DFT results

Ca2MgN2 in C2/m (-1% biaxial strain parallel to (001)) was studied in DFT-HSE06, where its longest distance from Ca to its first shell of neighbours equals 3.033 Å and its strain normal to the (001) plane equals 0.693 %.

Within DFT-HSE06, Ca3Al2As4 in C2/c (-2.4% biaxial strain parallel to (010)) is found to have a longest distance from Ca to its first shell of neighbours of 3.725 Å and a strain normal to the (010) plane of 1.172 %.

Within DFT-r2SCAN, BaCaN4 in C2 (-2% biaxial strain parallel to (001)) is found to have a longest distance from Ca to its first shell of neighbours of 2.800 Å and a strain normal to the (001) plane of 1.929 %.

CaO2 in Cmcm (-1.5% biaxial strain in the (001) plane) was studied in DFT-HSE06, where its longest distance from Ca to its first shell of neighbours equals 2.429 Å and its strain normal to the (001) plane equals 0.685 %.